formula  symmetry  case  method  remark  result
gaseous RhCp2  -  name: bis(cyclopentadienyl)rhodium  ωB97M-V//ωB97X-D3(BJ)  -  cation energy change on optimisation from the neutral molecule's geometry -0.33 eV
freestanding (110)-oriented tetragonal ZrO₂ (P42/nmc) thin film with a thickness of 6 cation layers  -  indexed on a 3.6 × 3.6 × 5.2 Å cell, 1×2 cell, bare, held to its symmetry  HSE06 on r2SCAN+rVV10 geometries  not checked against measurements; keeps its phase only while its symmetry is held; the k-mesh can miss a band edge  electron affinity (EA) based on the bulk conduction band edge, averaged over the top and bottom surfaces 3.44 eV
InGaZnO₄ in a low-density amorphous state at 5.24 g/cm³  -  Ga atom (neighbours O at 1.83, 1.84 and 1.89 Å; H at 1.59 Å; nearest metal Zn at 3.09 Å; 1.59 Å from the defect) at an O vacancy holding one H (charge -1; as H on metal; the missing O was bonded to 2 In, 1 Ga and 1 Zn; nearest metals Zn at 1.8 Å, Ga at 1.9 Å, In at 2.0 Å, In at 2.6 Å and In at 3.8 Å)  LAK on r2SCAN geometries  such values missed their lab check; a learned potential made the glass; it may ionize in a larger cell; metals trap two of the electrons, and in HSE06 such forms are almost never as stable as charge +1  gallium-71 quadrupolar coupling C_Q -15.6 MHz; quadrupole asymmetry parameter η 0.89
beta-Si3N4  P63/m  C on Si's site next to a vacancy of N, charge -2, spin 1/2, on the N site with 3 Si at a mean 1.74 Å, about C1 symmetry, nucleus: C with 2 N at 1.45 to 1.47 Å and 1 Si at 1.97 Å, part of the defect and with the most spin  PBEsol on HSE06 geometries  -  isotropic HFCC for ¹³C 158 MHz; ¹³C anisotropic hyperfine parameter b (A∥ = a + 2b) 64.7 MHz; site spin magnetisation (Voronoi-cell integration) 0.618 electrons
bixbyite-type Y₂O₃(111) prehydroxylated with 3.1 OH/nm² in bridge sites, after uptake of 4.1 HF/nm²  -  1.94 nm² cell  rev-vdW-DF2//r2SCAN+rVV10  -  ΔV_vac relative to the unmodified surface, referenced to the bulk-like potential in the slab interior -0.15 eV
cubic tungsten  Pm3̄n  vacancy-mediated ruthenium diffusion, on W's site, paired with a vacancy of W  PBEsol on r2SCAN geometries  not checked against measurements  E_m (3D) 3.04 eV; highest transition-state energy among the impurity hops, referenced to the ground-state impurity–vacancy complex 3.04 eV; impurity–vacancy binding energy (positive if attractive) 0.16 eV
α-cristobalite SiO₂(101) bearing 4.9 single silanols per nm², after substitution of 4.9 OH per nm² by F  -  removal of one surface atom as SiF4(g), 1.63 nm² cell  rev-vdW-DF2//r2SCAN+rVV10  not checked against measurements; an upper bound  energy cost of removal at the easiest site found, with any ligands abstracted from the surface 10.88 eV
the reaction cyclo[C(C(C)(CH2))CH(O)CHC(C)CHCH]* → cyclo[C(C(C)(CH2))CH(O)CC(C)CHCH]* + H* on Ru(0001)  -  -  harmonic transition-state theory on r2SCAN+rVV10//rev-vdW-DF2  the same calculation in rev-vdW-DF2 missed its lab check on barriers  base-10 logarithm of the forward reaction rate constant in s⁻¹ at 200 °C -0.5; base-10 logarithm of the forward reaction rate constant in s⁻¹ at 300 °C 2.0; base-10 logarithm of the forward reaction rate constant in s⁻¹ at 400 °C 3.8; lg(k_rev/s⁻¹) at 300 °C, site-normalised, unit coverages 8.1